Computed values

magnesium-doped HfO2 in the polar Pca2_1 phase, Mg on 3.12% of cation sites with compensating V_O on 1.56% of O sites, (001)-oriented film at +3% biaxial strain, single Hf31MgO63 special quasirandom structure by GGA-PBEsol (remark: not checked against measurements) -> mean static dielectric constant at fixed strain 26.5, static dielectric constant perpendicular to the film plane at constant strain 26.9, ⟨ε∞⟩ 5.03, εa at fixed strain (static, long axis) 21.4, εb at fixed strain (static) 31.2, εcc(0) at fixed strain, c being the polar axis 26.9
strontium-doped HfO2 in the polar Pca2_1 phase, Sr on 9.38% of cation sites with compensating V_O on 4.69% of O sites, 0 GPa, Hf29Sr3O61 quasirandom supercell, single configuration by r2SCAN+rVV10 (remark: the polar phase is strongly distorted) -> mean static dielectric constant at fixed strain 26.3, εa at fixed strain (static, long axis) 21.1, εb at fixed strain (static) 25.5, εcc(0) at fixed strain, c being the polar axis 32.2